When Fe3Pt2Pd in Imma (spins ferromagnetic) is calculated with PBEsol, the formation energy is -0.1 eV atom⁻¹.
We ran rMS-RPBEl on intermetallic Ti4NbCo5 in P4/mmm, no. 123 (remark: doubtful) and found that its DOS within ~0.2 eV of EF is 0.749 states/eV per atom, its degree of spin polarisation around EF is 32.11 % and its maximum site-projected spin moment is 1.153 μB.